With PBE0-D3(BJ)//ωB97X-D3(BJ), we obtain for gas-phase HfCl4⁺ production via e⁻ + HfCl4(AsH3) → HfCl4⁺ + AsH3 + 2e⁻ (remark: not checked against measurements) a 0 K thermochemical limit for the reaction of 11.56 eV. Calculations on the Br-loss channel forming WCl3Br⁻ in DEA to gaseous WCl3Br2 with B2GP-PLYP-D3(BJ)//ωB97X-D3(BJ) (remark: not checked against measurements) yield a 0 K thermochemical limit for the reaction of 0.19 eV. Calculations on an extra Cu atom in amorphous AlN (charge +1, Fermi level at mid-gap, mean over cells' lowest sites) with PBEsol on r²SCAN geometries (remark: not checked against measurements; a learned potential made the glass) yield a formation energy with μ_Cu = E(bulk Cu) of 0.78 eV and a solution energy with a gas-phase Cu atom as reference of -3.29 eV. With DFT (PBEsol), we obtain for tetragonal (P42/nmc) HfO2 co-doped with La on 6.25% and Ce on 3.12% of the cation sites, with compensating vacancies on 1.56% of the O sites (fully relaxed, single Hf29La2CeO63 SQS) (remark: the same calculation in r2SCAN+rVV10 missed its lab check; the tetragonal cell is distorted, and is tetragonal only on average) a relative energy with respect to the ferroelectric Pca2_1 phase of 4.8 meV per formula unit.